Computed values

[r2SCAN meta-GGA] amorphous In-Ga-Zn-O (In:Ga:Zn = 1:2:1), O atom (bonded to 1 In, 2 Ga and 1 Zn; 3.45 Å from the defect) at an O vacancy holding one H (charge -1; as H on metal; the missing O was bonded to 1 Ga and 3 Zn; nearest metals Zn at 1.7 Å, Zn at 1.8 Å, Zn at 2.3 Å, Ga at 2.8 Å and In at 3.5 Å) (remark: not checked against measurements; a learned potential made the glass; metals trap two of the electrons, and in HSE06 such forms are almost never as stable as charge +1; without the cell's charged background, about 0.2 eV higher per unit of positive charge; with the core hole its sign may differ): initial-state O 1s binding-energy shift (relative to its element's mean in the defect-free film) = -0.17 eV, initial-state O 1s binding-energy shift (relative to the same atom without the defect) = -0.29 eV
[r2SCAN meta-GGA] amorphous InGaZnO4 quenched at 270 K/ps, O atom (bonded to 1 In and 3 Zn; 3.05 Å from the defect) at interstitial H (charge -1; as H on metal; nearest metals Ga at 1.8 Å, Zn at 1.8 Å, Zn at 2.0 Å, Ga at 2.7 Å and In at 3.5 Å) (remark: not checked against measurements; a learned potential made the glass; usually not the lowest form at this charge; without the cell's charged background, about 0.2 eV higher per unit of positive charge; with the core hole its sign may differ): initial-state O 1s binding-energy shift (relative to its element's mean in the defect-free film) = 0.07 eV, initial-state O 1s binding-energy shift (relative to the same atom without the defect) = 0.12 eV
[r2SCAN meta-GGA] amorphous In-Ga-Zn-O (In:Ga:Zn = 2:1:1), O atom (bonded to 4 In; 3.72 Å from the defect) at interstitial H (charge -1; as a hydroxyl; nearest metals In at 2.5 Å, In at 2.7 Å, Zn at 2.8 Å, Zn at 2.8 Å and In at 2.9 Å) (remark: not checked against measurements; a learned potential made the glass; the structure isn't a minimum in HSE06; metals trap two of the electrons, and in HSE06 such forms are almost never as stable as charge +1; includes a lasting rearrangement of the glass; without the cell's charged background, about 0.2 eV higher per unit of positive charge; with the core hole its sign may differ): initial-state O 1s binding-energy shift (relative to its element's mean in the defect-free film) = 0.45 eV, initial-state O 1s binding-energy shift (relative to the same atom without the defect) = 0.12 eV
[r2SCAN meta-GGA] amorphous oxide of In and Ga in the atomic ratio 1:1, O atom (bonded to 4 In; 3.89 Å from the defect) at interstitial H (charge -1; as H on metal; nearest metals Ga at 1.6 Å, In at 1.8 Å, Ga at 3.3 Å, In at 3.3 Å and In at 3.5 Å) (remark: not checked against measurements; a learned potential made the glass; usually not the lowest form at this charge; includes a lasting rearrangement of the glass; without the cell's charged background, about 0.2 eV higher per unit of positive charge; with the core hole its sign may differ): initial-state O 1s binding-energy shift (relative to its element's mean in the defect-free film) = 0.00 eV, initial-state O 1s binding-energy shift (relative to the same atom without the defect) = -0.03 eV